TASK run on oxygen vacancy near the a-La2O3/a-SiO2 interface, 3.1 Å from interface 1 in a-La2O3, coordinated by 4 La (remark: one site in one model; the glass itself may hold the carrier; not converged with the cell's size; a charge may be bound only by the small cell; the same calculation in HSE06 missed its lab check) finished: (-1/-2) charge transition level above the VBM of amorphous La2O3 = 4.77 eV